DFT results

| compound | symmetry | system | functional | remark | result |
|---|---|---|---|---|---|
| Sr<sub>2</sub>NiSi<sub>3</sub> (strontium nickel silicide) | Pmm2, orthorhombic | - | rev-vdW-DF2 | - | density of states within about 0.4 eV of the Fermi level 0.425 states/eV per atom |
| PTe | C2/m, monoclinic | - | r2SCAN+D3(BJ) | doubtful: the cell's symmetry or starting geometry may have kept it from a lower structure | volume 23.6 Å³/atom |
| PdCoO<sub>2</sub> delafossite | - | point defect Rh<sub>Pd</sub>, with 25% rhodium | DFT (LDA) | - | density of states within about 0.4 eV of the Fermi level 0.561 states/eV per atom |
| RhAl<sub>3</sub> intermetallic | P6<sub>3</sub>/mmc, hexagonal | point defect Ni<sub>Al</sub> (3-fold site), 1 of 24 replaced | AM05 | doubtful: it includes the strain energy of another functional's geometry | substitution energy 0.09 eV |